At the r2SCAN level, Mg2TaPt3Sb3 [Cc] shows a calculated minimum direct band gap of 0.23 eV and a calculated electronic band gap Eg with SOC included of 0.15 eV.

According to HSE06, Li6Te2S [I4/mmm] has a calculated Eg of 3.24 eV.

According to r2SCAN, NaCuPO₄ [P2₁/c, No. 14] has a density-of-states mass of conduction electrons of 12 m_e, an electron effective density of states (Nc) at 300 K of 1.1e+21 cm^-3, an E(next same-spin CB) − E(lowest CB) of 0.23 eV, a hole effective mass of 3.6 m_e, a valence-band density-of-states effective mass of 3.4 m_e and an effective density of states at the valence band edge at 300 K of 1.6e+20 cm^-3.

According to r²SCAN+rVV10, Y₆PtTe₃S₂ [C2/m, No. 12] has a C46 of 16.8 GPa.